Simulation summary

gaseous SeOCl2, name: dichlorooxoselenium by binary-encounter-Bethe (BEB) theory on Hartree-Fock orbitals with an ωB97M-V threshold (remark: not checked against measurements) → k_iz (Maxwellian, T_e = 2 eV) 1.2e-16 m³/s, k_iz (Maxwellian, T_e = 3 eV) 1.3e-15 m³/s, k_iz (Maxwellian, T_e = 5 eV) 1.1e-14 m³/s, k_iz (Maxwellian, T_e = 10 eV) 6.3e-14 m³/s
decomposition of adsorbed Al(CH3)2 to adsorbed Al(CH3) and adsorbed CH3 on the Rh(111) surface by harmonic transition-state theory on optB88-vdW//rev-vdW-DF2 (remark: the same calculation in rev-vdW-DF2 missed its lab check on barriers; no saddle was found on the path) → log10(k_f/s⁻¹) at 200 °C 12.9, log10(k_f/s⁻¹) at 300 °C 13.0, log10(k_f/s⁻¹) at 400 °C 13.0, common logarithm of the rate constant of the back reaction in s⁻¹ per site, at 300 °C and unit coverages 11.7